{"formula": "Na3AuS2", "sg": "R-3c", "xc": "r²SCAN+rVV10", "change of the mean refractive index with pressure [10⁻³ per GPa]": 14.15, "largest stress-optic coefficient [per TPa]": 17.4, "largest acousto-optic figure of merit for longitudinal sound [10⁻¹⁵ s³/kg]": 8.13, "largest Brillouin figure n⁷p²/ρv [10⁻⁹ m² s/kg]": 590.3}
{"formula": "KAuF6", "sg": "R-3", "xc": "r²SCAN+rVV10", "change of the mean refractive index with pressure [10⁻³ per GPa]": 24.69, "largest stress-optic coefficient [per TPa]": 10.5, "largest acousto-optic figure of merit for longitudinal sound [10⁻¹⁵ s³/kg]": 17.73, "largest Brillouin figure n⁷p²/ρv [10⁻⁹ m² s/kg]": 184.8}